DFT results

monoclinic ordered Ba0.75Sr0.25ZrO3 (space group Pm, no. 6) / GGA-PBE / mean Sr–neighbor distance (8 nearest neighbors): 2.855 angstrom / mean Ba–neighbor distance (8 nearest neighbors): 2.911 angstrom